| Compound | Symmetry | System | Functional | Result | observed |
|---|---|---|---|---|---|
| Cs<sub>2</sub>CaP<sub>2</sub>O<sub>7</sub> | Cm | - | r2SCAN | magnetic moment 0.00 μB/atom | - |
| Co2PdTa4Se12 | C2/m | - | r2SCAN+rVV10 | V/N 21.4 Å3/atom | - |
| CsAgZrTe3 | Cmcm | - | r2SCAN+rVV10 | shear modulus of elasticity 18 GPa; elastic modulus 45 GPa | - |
| hexagonal ZnIn2S4 | P-3m1 | - | r2SCAN+rVV10 | ρ 4.35 g cm⁻³; E<sub>hull</sub> (compound itself excluded from the hull) 83 meV atom⁻¹; cohesive energy 3.51 eV/atom | ZnIn2S4 ((III)a layered polytype, R3m): density 4.38 g/cm³ |
| Co<sub>3</sub>Au<sub>5</sub>Ga<sub>4</sub> | P4/mmm | - | r2SCAN | ΔE<sub>f</sub> -0.09 eV/atom | - |
| Ga<sub>2</sub>CrMoO<sub>6</sub> | R3 | transition: Néel | r2SCAN linear response, mean field | Néel temperature in the mean-field approximation (linear response) 879 K | - |
| NaAlSi | P4/nmm | - | PBE | ΔE<sub>f</sub> -0.10 eV/atom | - |
| YbFe<sub>4</sub>Al<sub>8</sub> | I4/mmm | - | r2SCAN | maximum local moment m<sub>max</sub> 2.04 Bohr magnetons; magnetization 0.46 T; absolute spin polarisation at the Fermi level 44 %; energy advantage of parallel spin alignment over the best alternative arrangement 17 meV per magnetic atom | - |
| TlGd<sub>4</sub>O<sub>4</sub>Br | P4<sub>2</sub>/mmc | - | r2SCAN | ρ 8.14 g cm⁻³; E<sub>hull</sub> (compound itself excluded from the hull) 65 meV atom⁻¹; cohesive energy 5.94 eV/atom; Fermi-level density of states 0.21 per eV per atom | - |
| BaMgTeSe | P63mc | - | HSE06 | calculated electronic band gap 3.03 eV | - |
| CsLiHg<sub>2</sub>S<sub>3</sub> | P222<sub>1</sub> | - | r2SCAN | ρ 5.75 g cm⁻³; E<sub>hull</sub> (compound itself excluded from the hull) 64 meV atom⁻¹; cohesive energy 2.48 eV/atom | - |
| (SO<sub>2</sub>)(SOF<sub>2</sub>) | P1 | - | r2SCAN+D4 | calculated E<sub>g</sub>^dir 3.69 eV | - |
| BaLaCuGaO<sub>5</sub> | Fmm2 | - | r2SCAN | magnetic moment 0.00 μB/atom | - |
| CsMnGeTe<sub>4</sub> | I222 | - | PBE | ρ 4.11 g cm⁻³; E<sub>hull</sub> (compound itself excluded from the hull) 74 meV atom⁻¹; cohesive energy 2.89 eV/atom | - |
| La<sub>2</sub>MnSiN<sub>4</sub> | I-4 | - | r2SCAN | calculated E<sub>g</sub>^dir 0.98 eV | - |
| GdPb<sub>3</sub> | Pm-3m | - | r2SCAN | maximum local moment m<sub>max</sub> 7.18 Bohr magnetons; magnetization 0.00 T; absolute spin polarisation at the Fermi level 0.0 %; energy advantage of parallel spin alignment over the best alternative arrangement -19 meV per magnetic atom | - |
| LaSeCl | P6<sub>3</sub>/mmc | - | HSEsol | ΔE<sub>f</sub> -2.28 eV/atom | - |
| RbAuTe | Pnma | - | r2SCAN+rVV10 | bulk modulus K 16 GPa | - |
| CeOs<sub>2</sub>B<sub>2</sub> | Fddd | - | r2SCAN | ρ 12.07 g cm⁻³; E<sub>hull</sub> (compound itself excluded from the hull) -59 meV atom⁻¹; cohesive energy 7.05 eV/atom; Fermi-level density of states 0.79 per eV per atom | - |
| HfMnCo<sub>2</sub>B | P4/mbm | - | r2SCAN | ΔE<sub>f</sub> -0.42 eV/atom | - |
| Li<sub>2</sub>FeVO<sub>4</sub> | Pm | - | r2SCAN | maximum local moment m<sub>max</sub> 3.52 Bohr magnetons; magnetization 0.00 T; energy advantage of parallel spin alignment over the best alternative arrangement -186.8 meV per magnetic atom | - |
| RuTa<sub>3</sub>S<sub>6</sub> | P6<sub>3</sub>22 | - | r2SCAN | bulk modulus K 121 GPa | - |
| CaAl4 | I4/mmm | - | r2SCAN | ΔE<sub>f</sub> -0.22 eV/atom | - |
| Hf<sub>2</sub>MnIr | Fm-3m | - | r2SCAN | V/N 16.5 Å3/atom | - |